Crystal	Functional	Remark	Result	experimental value
hexagonal Co(10-10) on a tetragonal BiOBr(001) substrate	r2SCAN+rVV10 with HSE06 band edges	this method failed a lab check: a barrier's change between two metals on one substrate	Schottky barrier to the conduction band -0.541 eV; Schottky barrier to the valence band 3.34 eV	-
Pa-3 PdSb2(100) on Fm-3m KH(100)	r2SCAN+rVV10 with HSE06 band edges	this method failed a lab check: a barrier's change between two metals on one substrate	Schottky barrier to the conduction band 3.71 eV; Schottky barrier to the valence band 0.792 eV	-
face-centered cubic Au(100) on a cubic NaF(100) substrate	r2SCAN+rVV10 with HSE06 band edges	this method failed a lab check: a barrier's change between two metals on one substrate	Schottky barrier to the conduction band 4.96 eV; Schottky barrier to the valence band 3.88 eV	-
monolayer GeS on NbS2	r2SCAN+rVV10 with HSE06 band edges	this method failed a lab check: a barrier's change between two contacts, against spectra	Schottky barrier to the conduction band 2.18 eV; Schottky barrier to the valence band 0.223 eV	-
NbS₂/monolayer WSSe (S side down) junction	r2SCAN+rVV10 with HSE06 band edges	this method failed a lab check: a barrier's change between two contacts, against spectra	Schottky barrier to the conduction band 1.77 eV; Schottky barrier to the valence band 0.160 eV	-
TiAl3-type NbGa₃(001) on a PbFCl-type LaSF(001) substrate	r2SCAN+rVV10 with HSE06 band edges	this method failed a lab check: a barrier's change between two metals on one substrate	Schottky barrier to the conduction band -0.0526 eV; Schottky barrier to the valence band 2.41 eV	-
cubic Fe₄N(110) on a cubic AlSb(110) substrate	r2SCAN+rVV10 with HSE06 band edges	this method failed a lab check: a barrier's change between two metals on one substrate	Schottky barrier to the conduction band 1.00 eV; Schottky barrier to the valence band 0.549 eV	-
rhombohedral Ni₃S₂(10-11) on a trirutile ZnSb₂O₆(100) substrate	r2SCAN+rVV10 with HSE06 band edges	this method failed a lab check: a barrier's change between two metals on one substrate	Schottky barrier to the conduction band -0.191 eV; Schottky barrier to the valence band 3.00 eV	-
Ir on CdZnTe₂(110)	r2SCAN with HSE06 band edges	this method failed a lab check: a barrier's change between two contacts on one III–V crystal; this method failed a lab check: a barrier's change between two nitrides or other such compounds on Si or Ge	Schottky barrier to the conduction band 0.634 eV; Schottky barrier to the valence band 0.843 eV	-
PtTe₂/monolayer SnSe junction	r2SCAN+rVV10 with HSE06 band edges	this method failed a lab check: a barrier's change between two contacts, against spectra	Schottky barrier to the conduction band 0.941 eV; Schottky barrier to the valence band 0.604 eV	-
Pt(111) on HfO2(001) (baddeleyite structure)	r2SCAN+rVV10 with HSE06 band edges	-	Schottky barrier to the conduction band 2.38 eV	Pt on HfO2: Schottky barrier for electrons = 3.3 eV (film, from band gap minus valence band offset, XPS)
Al₀.₅Zr₀.₅O₁.₅N₀.₁₇ on top of GaN	r2SCAN with hybrid band edges	a learned potential made the glass; this method failed a lab check: barrier for electrons	CBO (Al₀.₅Zr₀.₅O₁.₅N₀.₁₇ minus GaN) 1.68 eV	-
Fm-3m Ag(100) on P4mm PbTiO3(100)	r2SCAN+rVV10 with HSE06 band edges	this method failed a lab check: a barrier's change between two metals on one substrate	Schottky barrier to the conduction band 0.433 eV; Schottky barrier to the valence band 2.42 eV	-
hexagonal NbSe₂(0001) on a tetragonal SnF₄(001) substrate	r2SCAN+rVV10 with HSE06 band edges	this method failed a lab check: a barrier's change between two metals on one substrate	Schottky barrier to the conduction band 0.0634 eV; Schottky barrier to the valence band 5.48 eV	-
ZrN on SiGe(001)	r2SCAN with HSE06 band edges	this method failed a lab check: a barrier's change between two nitrides or other such compounds on Si or Ge	Schottky barrier to the conduction band 0.688 eV; Schottky barrier to the valence band 0.346 eV	-
tetragonal Pt₃Ge(101) on an α-Li₂O(111) substrate	r2SCAN+rVV10 with HSE06 band edges	this method failed a lab check: a barrier's change between two metals on one substrate	Schottky barrier to the conduction band 3.72 eV; Schottky barrier to the valence band 2.95 eV	-